DFT results

* scandium aluminum nitride (ScAl3N4) (space group Pm-3m), under an applied pressure of 8 GPa: MACE-MPA-0+D3(BJ) (machine-learned potential) cell volume per atom 8.9 Å3/atom
* sodium niobium sulfide (NaNbS3) (space group R3c): DFT-HSE06 theoretical minimum direct band gap 1.424 eV